DFT results

Calculations on a single molybdenum adatom on Al(111) whose surface layer is a quarter Mn with GGA-PBEsol (remark: the same calculation in r2SCAN+rVV10 missed its lab check on metal adatoms; the added element's arrangement is assumed; one such structure, met by chance) yield an E_ads (free-atom reference) after it has entered or rearranged the surface of -6.630 eV.
Calculations on a single Sb atom adsorbed at the B step edge (triangular microfacet) of Zn(0001) with r2SCAN+rVV10 (remark: not checked against measurements; probably depends on the cell's size; one such structure, met by chance) yield an E_ads (free-atom reference) after it has entered or rearranged the surface of -3.198 eV.
Calculations on a single Zn adatom on bare GaN(10-10) with r2SCAN+rVV10 (remark: this method missed its lab check on metal adatoms; a lower site may have been missed; one such structure, met by chance) yield an E_ads (free-atom reference) after it has entered or rearranged the surface of -1.302 eV.
With r2SCAN+rVV10, we obtain for a single Pt atom adsorbed at the B step edge (triangular microfacet) of Ag(111) (remark: this method missed its lab check on metal adatoms; one such structure, met by chance) an E_ads (free-atom reference) after it has entered or rearranged the surface of -5.696 eV.
With r2SCAN+rVV10, we obtain for a single Ge adatom on Si(100)-(2×1), with one Cl on each dimer atom (remark: not checked against measurements; a lower site may have been missed; probably depends on the cell's size; one such structure, met by chance) an E_ads (free-atom reference) after it has entered or rearranged the surface of -2.361 eV.
With RPBE, we obtain for a single Hf adatom at a close-packed step of fcc Co(100) (remark: the same calculation in r2SCAN+rVV10 missed its lab check on metal adatoms; one such structure, met by chance) an E_ads (free-atom reference) after it has entered or rearranged the surface of -6.330 eV.